DFT results

amorphous Si3N4 film surface with NH2 and NH site densities of 4.3 and 4.3 nm⁻², respectively, reaction Ru(tmm)(CO)3 → Ru(tmm)(CO)2* + CO (Ru(tmm)(CO)3 = tricarbonyl(trimethylenemethane)ruthenium) at a full inhibitor layer of acetylacetone (enol) (bound by Hacac + NH2* → C5H7O2* + NH3; 3.4 per nm²), less one molecule per cell,, A = 1.16 nm², P = 10 Pa | transition-state theory on HSE06-D3(BJ)//r²SCAN+rVV10 (remark: not checked against measurements; from a constrained structure, not a true saddle; its edge-sharing tetrahedra may be unusually reactive; one patch of a glass that a learned potential made; the slab has a lower form; with estimated vibrations) | log10(k/s⁻¹) from the adsorbed state at 250 °C -5.3
rhombohedral YOF, B interstitial defect (B_i) | DFT-HSE06 (remark: a lower state may be missing; this method missed its lab check) | highest stable charge state 3 e | minimum stable charge q_min -3 e